The reaction GeH4(g) → GeH3* + H* (dissociative adsorption) at facing atoms of two dimer rows (bare Si and bare Si) on clean silicon (001) surface with a 2×1 reconstruction (2.36 nm² cell) was studied in transition-state theory on rev-vdW-DF2//r2SCAN+rVV10 (remark: r2SCAN+rVV10 missed its lab check on barriers; a state with two lone dangling bonds may have a lower, spin-polarized form), where its log10 of the rate of crossing the barrier in s⁻¹ (from the gas at 1 Torr, per free site, 600 °C) equals 4.3, its log10 of the rate of crossing the barrier in s⁻¹ (from the gas at 1 Torr, per free site, 800 °C) equals 4.0 and its log10 of the rate of crossing the barrier in s⁻¹ (from the gas at 1 Torr, per free site, 1000 °C) equals 3.9.